At the r2SCAN on r2SCAN+rVV10 geometries level, the reaction Mg-O + NH3 → Mg-NH2 + H-O of one molecule with one Mg-O bond in CaMgSi2O6 glass (one representative 1.99 Å Mg–O bond, attacked Mg bonded to 5 O, leaving O bonded to 1 Si, 1 Mg and 1 Ca at 101° and 114° to the bond) (remark: barely checked against measurements; a learned potential made the glass; other bonds change too; probably about 0.2 eV too low, to judge by coupled cluster on molecules; the search is unsure in glasses with a metal; the product is barely a minimum) shows a relative TS energy ΔE_TS (w.r.t. the gas-phase reactant and guest-free glass) of 2.12 eV.
At the rev-vdW-DF2 with HSE06 band edges level, Rh_Mg in tetragonal Mg1 Se2 Zn1 (P-4m2, No. 115) (atomically ordered alloy, each species in equilibrium with its pure elemental phase) (remark: not checked against measurements) shows an E_form (E_F at midgap) of 3.92 eV and a most stable charge state with the Fermi level at midgap of 0.00 e.
According to PBEsol ΔSCF on HSE06 geometries, a Si atom (bonded to 3 N at 1.76 to 1.86 Å and 1 Si at 2.48 Å; 1.8 Å from the defect's centre; 4.7 Å into the amorphous Si3N4 from the interface at the metal face (0001) of Al0.25Ga0.75N) at an N vacancy (charge -1; 5.3 Å into the amorphous Si3N4 from the interface at the N face (000-1) of Al0.25Ga0.75N) in a stack of slab of Al0.25Ga0.75N with Si3N4-covered polar faces (remark: atoms' shifts narrowly missed their lab check; one small model of the interface; the frozen core made Si's shifts 12% too large in test molecules) has a Si 2p core-level shift relative to the same atom in the defect-free structure of -1.90 eV, an initial-state Si 2p binding energy shift relative to the same atom in the defect-free structure of -1.53 eV and a final-state relaxation contribution to the Si 2p BE shift vs. the same atom with no defect of -0.37 eV.
According to harmonic transition-state theory on rev-vdW-DF2, SiH2Cl2(ads) → SiH2Cl(ads) + Cl(ads) on Si-terminated TaSi2(10-12) at an Cl precoverage of 9.2 nm⁻² (slab cell with a surface area of 1.53 nm²) (remark: this method missed its lab check on clean surfaces' barriers; the surface itself rearranges; the layer rearranges into a lower form than its reference; it may split as it lands; the layer has a lower arrangement that the search missed; counts from the reactant's rearranged layer; the top may be too high, as its layer is in a higher form than the reactant's; may include a further rebuilding of the surface; the layer is metastable; only an estimate, as no saddle converged) has a log10 k_fwd (s⁻¹) at 200 °C of -18.5, a log10 k_fwd (s⁻¹) at 300 °C of -13.5 and a log10 k_fwd (s⁻¹) at 400 °C of -10.0.
According to DFT-r2SCAN, a Zn atom (bonded to 5 O; 3.84 Å from the defect) at interstitial H (charge -1; as H on metal; nearest metals In at 1.8 Å, Zn at 1.9 Å, Zn at 2.5 Å, Zn at 3.0 Å and Zn at 3.0 Å) in amorphous phase of In-Ga-Zn-O with 1:3:6 cation stoichiometry (remark: such values missed their lab check; a learned potential made the glass; usually not the lowest form at this charge) has a nuclear quadrupole coupling constant C_Q of ⁶⁷Zn of -6.5 MHz and an EFG asymmetry parameter η of 0.76.
According to DFT-r2SCAN, Cu_i in gallium(III) antimonide-I (ground-state configuration along the migration path) (remark: a rival form or path lies close; not checked against measurements) has an Ω_rel for q = +1 with E_F at the valence-band maximum of 11.9 Å³ and a relaxation volume in charge state +1 with the Fermi level at the conduction band minimum of 34.6 Å³.
At the HSE06 on r2SCAN+rVV10 geometries level, antipolar orthorhombic (Pbca) ZrO2 with Sr on 6.25% of the cation sites and compensating vacancies on 3.12% of the O sites (clamped to the polar phase's (111) plane at 0% biaxial strain, in its own lowest orientation, one quasi-random Zr30Sr2O62 cell) (remark: not checked against measurements) shows an energy relative to the polar o-phase (Pca2_1) film of -17.5 meV per formula unit.
At the LAK on r2SCAN geometries level, a Zn atom (bonded to 4 O; 2.89 Å from the defect) at an O vacancy with one H 2.2 Å away (charge -1; as H on metal; the missing O was bonded to 1 In, 1 Ga and 2 Zn; the metals nearest to the vacant site are Ga at 1.7 Å, Zn at 1.8 Å, Zn at 2.3 Å, In at 2.4 Å and Zn at 2.9 Å) in amorphous InGaZnO4 (cooled at 3 K/ps) (remark: such values missed their lab check; a learned potential made the glass; metals trap two of the electrons, and in HSE06 such forms are almost never as stable as charge +1) shows a nuclear quadrupole coupling constant C_Q of ⁶⁷Zn of -20.9 MHz.
At the DFT-HSE06 level, interstitial H (charge 0; as H on metal; nearest metals Zn at 2.0 Å, In at 2.2 Å, Zn at 2.6 Å, In at 2.8 Å and In at 3.1 Å) in amorphous In-Ga-Zn oxide (In:Ga:Zn = 4:1:1) (remark: not checked against measurements; a learned potential made the glass; the structure isn't a minimum in HSE06) shows a ½[ε(q+1/q) − ε(q/q−1)], positive if this form is never stable, counting only the hydride at -1 of 2.29 eV.
According to HSE06 ΔSCF on r2SCAN+rVV10 geometries, a Zr atom (bonded to 4 Cl, and to 3 O of the surface) of intact adsorbed ZrCl4 on AlN(0001) with 75% OH and 25% H2O on the top-layer Al sites (1.00 nm⁻² coverage) (remark: its lab check passed, but had no case like this; the slab has an unscreened polarization field; the surface is metastable, as it has a lower form; partly dissociated, with a bond stretched by over 18%; the slab's own field lowers the top's lines by roughly 0.55 eV against the substrate's; its calibration, in a metal, may not carry over; a bond of the surface opens; less sure for a transition metal in a compound) has a binding energy E_b of the zirconium 3d5/2 level with respect to the vacuum level of the surface without adsorbates (calibrated to one measured line) of 187.18 eV.
At the r2SCAN on HSE06 geometries level, a H_i-Hf_Al pair in alpha-aluminum(III) oxide (R-3c, No. 167) (charge -1, spin 1/2, about C1 symmetry, nucleus: Al with 6 O at 1.83 to 1.98 Å, 3.66 Å from the atom with the most spin) (remark: the isotropic part lacks core polarization) shows an a_iso(²⁷Al) of 25.1 MHz and a ²⁷Al dipolar hyperfine coupling b (A_∥ = a_iso + 2b) of 0.87 MHz.
At the harmonic transition-state theory on r2SCAN+rVV10//rev-vdW-DF2 level, the surface reaction HF_ads + O_ads → OH_ads + F_ads on Rh(100) (remark: the same calculation in rev-vdW-DF2 missed its lab check on barriers; a lower minimum lies just before the saddle; the saddle is mainly another motion than the bond's breaking) shows a log10 k_fwd (s⁻¹ per site, unit coverages) at 200 °C of 11.2, a log10 k_fwd (s⁻¹ per site, unit coverages) at 300 °C of 11.1 and a log10 k_fwd (s⁻¹ per site, unit coverages) at 400 °C of 11.1.
At the harmonic transition-state theory on optB88-vdW//rev-vdW-DF2 level, SiCl4* → SiCl3* + Cl* on Si-terminated tetragonal WSi2(112) with 8.0 Cl/nm² preadsorbed (slab cell with a surface area of 1.24 nm²) (remark: the same calculation in rev-vdW-DF2 missed its lab check on clean surfaces' barriers; the layer has a lower arrangement that the search missed; the barrier may be too high, as the path starts above the reactants' lowest state; the surface itself rearranges; the layer rearranges into a higher form than its reference, and a lower one may exist; may include a further rebuilding of the surface; may be too fast, as any rise to the separated fragments isn't counted) shows a common logarithm of the reaction probability per surface collision from the gas phase at 300 °C, layer blocking not included of -27.0.
According to rev-vdW-DF2//r2SCAN+rVV10, the removal of one surface atom as PBr3(g) on InP(110) surface carrying 12.2 adsorbed bromine atoms per nm², with no adsorbates beforehand (1.47 nm² slab cell) (remark: not checked against measurements; a rebuilt layer, which a real surface needn't reach; an upper bound) has an energy of removal at the most favourable site found, using surface ligands where any are needed of 2.70 eV.
According to DFT-HSE06, Cr_Hf in hafnium zirconate (HfZrO4) (Pc, No. 7) (spin state with total moment 2 μB for defect charge 0 and 3 μB for defect charge -1) has a ΔQ in the one-dimensional configuration coordinate diagram (0/-1) of 2.49 amu^½ Å and a largest shift in atomic position between the relaxed 0 and -1 charge states of 0.24 Å.
At the harmonic transition-state theory on optB88-vdW//rev-vdW-DF2 level, *HCOOH → *COOH + *H on CH2CHCHCH2*-precovered Ru(0001), 2.0 CH2CHCHCH2* nm⁻² (slab cell with a surface area of 1.02 nm²) (remark: the same calculation in rev-vdW-DF2 missed its lab check on clean surfaces' barriers) shows a log10 k_fwd (s⁻¹) at 200 °C of 9.5, a log10 k_fwd (s⁻¹) at 300 °C of 10.0, a log10 k_fwd (s⁻¹) at 400 °C of 10.4 and a lg(k_rev/s⁻¹) at 300 °C, site-normalised, unit coverages of 2.8.
At the PBEsol on r2SCAN+rVV10 geometries level, a free-standing HfO2 slab (parent phase: tetragonal P42/nmc, orientation: (001), cation layers: 2) (reference cell for hkl: 3.6 × 3.6 × 5.2 Å, adsorbate loading per face: 2 H2O per 25 Å²) (remark: the same calculation in r2SCAN+rVV10 missed its lab check; it may have no barrier to the lower form; the bare film was held to its symmetry; only metastable) shows an adsorption energy per H2O relative to the bare film (negative if favorable) of -1.138 eV.
According to rev-vdW-DF2, the reaction SiH3CH3* → SiH2CH3* + H* on Si-terminated C54-TiSi2(111) precovered with 3.9 (Cp) per nm² (slab cell with a surface area of 1.82 nm²) (remark: this method missed its lab check on clean surfaces' barriers; the layer has a lower arrangement that the search missed) has a forward barrier E_a,fwd, referenced to the adsorbed reactant of 0.84 eV and an E_TS relative to the gas-phase reactant of 0.52 eV.
According to DFT-r2SCAN, O_i defect in amorphous In-Ga-Zn oxide, cation ratio In:Ga:Zn = 2:1:1 (charge -1, with O bonded to Zn at 1.94 Å, Zn at 1.99 Å, Zn at 2.14 Å, In at 2.42 Å) (remark: a learned potential made the glass) has an AIM charge q(O) of that atom of -1.02 e.
At the HISS level, an O vacancy in amorphous In-Ga-Zn oxide (In:Ga:Zn = 1:3:2) (mean over sites) (remark: a learned potential made the glass; not checked against measurements) shows a +2/0 thermodynamic charge-state transition level below the conduction band minimum, one site for both charges of 0.74 eV.
According to HSE06-D3(BJ)//r2SCAN+rVV10, the etch step (*NH)(*O)Si(OH)2 + H2O(g) → (*O)Si(OH)3 + *NH2 (H2O breaking the Si-N back bond, with a neighbouring group of the surface as the proton's relay; once the site has reacted with 1 H2O) on amorphous Si2N2O with 1.7 NH2, 3.4 OH and 3.4 NH per nm² (at the Si that starts bonded to O at 1.62, O at 1.63, O at 1.66 and N at 1.71 Å, whose 1.71 Å bond breaks, 1.18 nm² cell) (remark: not checked against measurements; its edge-sharing tetrahedra may be unusually reactive; one patch of a glass that a learned potential made; one site of one small amorphous model; the surface is metastable, as it has a lower form) has a product energy minus the sum of the isolated reactant energies of 0.99 eV.
At the DFT-r2SCAN level, a Zn atom (bonded to 4 O; 3.82 Å from the defect) at interstitial H (charge +1; as a hydroxyl; nearest metals Ga at 2.5 Å, In at 2.7 Å, In at 3.0 Å, Zn at 3.0 Å and Ga at 3.1 Å) in amorphous phase of In-Ga-Zn-O with 1:2:1 cation stoichiometry (remark: such values missed their lab check; a learned potential made the glass) shows a nuclear quadrupole coupling constant C_Q of ⁶⁷Zn of -22.4 MHz and an EFG asymmetry parameter η of 0.73.
At the ωB97M-V/C-PCM//B3LYP-D4 level, the aqueous cleavage of the Si-N bond of Si(NHSiH3)(NH2)2-NH2 (a cluster model of silicon nitride) by H2PO4⁻ (3 further explicit waters, etchant at 1 mol/L, associative path) (remark: this method missed its lab check) shows a relative Gibbs energy of the pre-reactive complex (25 °C, separated reactants as zero) of 27.9 kJ mol⁻¹, a Gibbs free energy change at 25 °C from the separated reactants to transition state 1 (Si-O bond-forming step) of 40.4 kJ mol⁻¹, a G(adduct intermediate) − G(separated reactants) at 25 °C of -4.5 kJ mol⁻¹, a ΔG_TS2 relative to the free reactants (Si-N breaking, T = 25 °C) of -8.0 kJ mol⁻¹ and a Gibbs free energy change from the separated reactants to the product complex at 25 °C of -35.7 kJ mol⁻¹.
At the r2SCAN on r2SCAN+rVV10 geometries level, the adsorbed product of the step OH* + tBuOH → OtBu* + H2O on (0001)-oriented wurtzite-phase ZnO, surface-hydroxylated to 5.6 bridging OH groups/nm² (0.92 nm⁻² coverage) (remark: the slab has an unscreened polarization field; the product may have lower forms) shows an adsorption-induced vacuum level shift ΔE_vac (relative to the surface without adsorbate) of 0.18 eV.
At the DFT-HSE06 level, P on O's site in β-Ga2O3 (C2/m) (on the O site with 3 Ga neighbours at a mean 1.91 Å, net spin 1 μB at charge 0 and 0 μB at charge -1) (remark: one charge is never the lowest (negative U); the host also self-traps holes; such energies were too low in their lab check) shows an E_em^vert (h⁺ capture, initial q = -1) of 1.68 eV and a vertical hole photoionization energy of the defect in charge state 0 of 3.89 eV.
According to HSE06-D3(BJ)//r2SCAN+rVV10, the reaction Y(hfac)2* + F* + Hhfac(g) → Y(hfac)3* + HF(g) at the added Y atom (originally bonded to 6 F) on YF3(010) with one added YF3 unit (1.66 nm² cell) (remark: not checked against measurements) has a reaction energy of the ligand's uptake of -0.10 eV.
At the B3LYP-D4/C-PCM level, the first intermediate in the aqueous cleavage of the Si-Si bond of Si(OH)F-Si on an edge of a ten-atom cage cut from silicon and capped with H, as on a (100) face (a cluster model of silicon) by HF with H3O⁺ (3 further explicit waters, etchant at 1 mol/L, its parts already together, associative path; at this point: adduct) shows a d(Si–Si) for the bond to the leaving group of 2.348 Å.
At the r2SCAN on r2SCAN+rVV10 geometries level, a Cl atom (bonded to Si, and to Ta of the surface; one of 3 alike) of intact adsorbed SiHCl3 on clean (100) facet of the cubic polymorph of TaN (distorted structure) (0.65 nm⁻² coverage) (remark: the thin slab distorts; the surface is metastable, as it has a lower form; partly dissociated, with a bond stretched by over 18%; at best metastable, as a reacted form is lower) shows a Bader charge on Cl in the ground state of -0.70 e, an atoms-in-molecules (AIM) charge on Cl with the core vacancy present and its charge counted of -0.06 e, an increase in the adsorbate's Bader electron population with the core hole (an overestimate of the charge transfer) of 0.50 and a difference between the highest and lowest initial-state Cl 2p3/2 shifts of like atoms of 0.21 eV.
According to PBEsol on HSE06 geometries, a Si_Ge-Al_Ge pair in alpha-quartz germanium(IV) oxide (charge +1, spin 1, about C1 symmetry, nucleus: Al with 4 O at 1.68 to 1.84 Å, part of the defect, 1.84 Å from the atom with the most spin) (remark: the isotropic part lacks core polarization) has an a_iso(²⁷Al) of -19.3 MHz and a ²⁷Al dipolar hyperfine coupling b (A_∥ = a_iso + 2b) of -0.29 MHz.
At the DFT-HSE06 level, freestanding 1T-HfS2 monolayer with one Cr adatom (remark: not checked against measurements) shows a binding energy of the free neutral atom to the sheet (positive if bound) of 1.79 eV.
According to DFT-r2SCAN, a V_As-Be_Ga pair in zinc-blende gallium monoarsenide (spin state with total moment 0 μB for defect charge +2 and 1 μB for defect charge +1) (remark: one charge is never the lowest (negative U); such energies were too low in their lab check) has a vertical emission energy for recombination of a conduction band electron with the defect in charge state +2 of 0.37 eV and a vertical hole photoionization energy of the defect in charge state +2 of 0.58 eV.
According to r2SCAN-D4/SMD//B3LYP-D4, the aqueous cleavage of the Si-N bond of Si(SiH3)3-NHSiH3 (a cluster model of silicon-rich nitride) by acid hydrolysis with H3O⁺ (microsolvated by 3 extra waters, 1 mol/L etchant, associative route) (remark: this method missed its lab check; the change with temperature is unreliable; rough, as its top isn't a saddle; ωB97M-V's Si-N barriers are far below those from measured etch rates) has a log10 of the Eyring rate constant per bond (s⁻¹) at 80 °C and 1 M etchant of 3.9 and a log10 of the Eyring rate constant per bond (s⁻¹) at 160 °C and 1 M etchant of 4.1.